DFT results

When the (110) surface of Lu2Si2O7 in C2/m (5.3 Å film) is calculated with BLYP, the E_vac − E_CBM is 2.50 eV. When BaSrCuO3 in Pmmn is calculated with SevenNet-l3i5 (machine-learned potential), the lowest zone-center optical phonon frequency (negative if imaginary) is 53.82 cm^-1. We ran MACE-MPA-0 (machine-learned potential) on the RuIr(001) surface in Pmmn (14.2 Å thick film) and found that its surface energy σ is 3.54 J/m². We ran r²SCAN on the (110) surface of MoGeSi in I4mm (11.5 Å film) (remark: doubtful: it includes the strain energy of another functional's geometry) and found that its surface energy σ is 2.05 J/m².